Simulation summary

With HSE, we obtain for In4N3P [I-42m] a computed smallest direct gap of 0.287 eV.

With HSE, we obtain for Cd2HgSe3 [Cc] (+1.5% biaxial strain in the (001) plane) a computed smallest direct gap of 0.832 eV, an energy relative to the unstrained cell of 3.304 meV/atom and a mean in-plane stress, positive in tension of 1.309 GPa.

With DD-RSH-CAM, we obtain for RbBiSTe [R3m] a computed smallest direct gap of 2.101 eV.

Calculations on K2TeSe3 [Cc] with DFT-LDA yield a computed smallest direct gap of 1.854 eV.

With HSE, we obtain for MgPb4Se2Te3 [R3m] a computed smallest direct gap of 1.504 eV.

With AM05, we obtain for B7NP6 [I-4m2] (uniaxial [001] strain of -3.6%) a computed smallest direct gap of 0.328 eV.

With PBE0-1/3, we obtain for hexagonal CrSi2 (uniaxial strain ∥ [0001]: -3.6%, transverse dimensions constant) a computed smallest direct gap of 2.935 eV. Measurements on unstrained CrSi2 (P6222) find a smallest direct gap of 0.67 eV (optical absorption).

With HISS, we obtain for Sc6AlN7 (scandium aluminum nitride) [Immm] a computed smallest direct gap of 2.016 eV.

With HISS, we obtain for Ca2CdZnTe2Se2 [Pmm2] a computed smallest direct gap of 2.260 eV.

With HSE, we obtain for BaTaNO2 [P4mm] (remark: doubtful: two programs disagree under PBEsol) a computed smallest direct gap of 2.776 eV.

With HSE, we obtain for MgLaNS [R3m] a computed smallest direct gap of 3.595 eV.

Calculations on Au3NbSe2Te2 [Cmm2] (on the lattice of Ag3NbSe2Te2) with DD-r²SCANH yield a computed smallest direct gap of 2.043 eV.

With B1WC, we obtain for Hg3Zn3Se4Te2 [Cm] (at p = 2 GPa) a computed smallest direct gap of 0.767 eV.

With r²SCAN50, we obtain for InGa4P3Sb2 [R3m] a computed smallest direct gap of 2.376 eV.

Calculations on Cd6ZnS2Se5 [R3m] with HSE yield a computed smallest direct gap of 1.589 eV and a hole mass (harmonic mean over directions) of 0.331 m_e.

Calculations on Ag2CdSiTe4 [I-42m] with HSE12 yield a computed smallest direct gap of 1.399 eV.

With HSE, we obtain for CaAl2Sb2 [R-3m] (on the lattice of CaAl2As2) a computed smallest direct gap of 1.941 eV.

With PBEsol0, we obtain for ZnIn2ZrN4 (zinc indium zirconium nitride) [I-4] a computed smallest direct gap of 3.599 eV, a shear modulus (Hill average) of 54.01 GPa, a Young's modulus (Hill average) of 145.4 GPa, an elastic constant C11 of 201.7 GPa, an elastic constant C12 of 138.8 GPa and an elastic constant C13 of 137.1 GPa.

With GW (G₀W₀@r²SCAN), we obtain for MgSc2SnN4 (magnesium scandium tin nitride) [I-42m] a computed smallest direct gap of 3.758 eV.

Calculations on As3PSe6 [Pm] (at the lattice parameters of As3PTe6) with r²SCAN+D3(BJ) yield a computed smallest direct gap of 0.396 eV.

With rMGGAC, we obtain for Pb4CdTe5 [I4/mmm] a computed smallest direct gap of 1.450 eV.

Calculations on CsRbMg3SiAs4 [P2] with MS0 yield a computed smallest direct gap of 1.769 eV.

Calculations on GaBNP [P3m1] ((10-10) biaxial strain, ε∥ = -4.5%, ε⊥ = 0) with GLLB-SC yield a computed smallest direct gap of 0.953 eV.

With DD-r²SCANH, we obtain for bixbyite In2O3 a computed smallest direct gap of 3.509 eV. Measurements on it find a band gap of 2.6 eV.